DFT results

1. Heusler FeCo2Ge (Fm-3m), Cr substituting for Co, 1 in 16: r2SCAN (remark: doubtful) substitution energy 0.91 eV
2. tetragonal rubidium silver gold hydride Rb2AgAuH6(100) surface (I4/mmm), 8.7 Å film: HISS electron affinity 1.78 eV